{"formula": "C dangling bond (backed by three C, a C on a Si site of the top layer) with Al in place of the C near the interface of SiO2 on the polar faces of 4H-SiC (model 4)", "case": "1.1 Å into the 4H-SiC from interface 1, the Si face, (0001), of 4H-SiC against SiO2", "xc": "DFT-HSE06", "remark": "one site in one model; a hybrid's energy for a metal is a doubtful reference; not checked against measurements", "passivation reaction energy (negative if exothermic) exchanging atoms with fcc Al and graphite (Fermi level at mid-gap of 4H-SiC) [eV]": -3.34}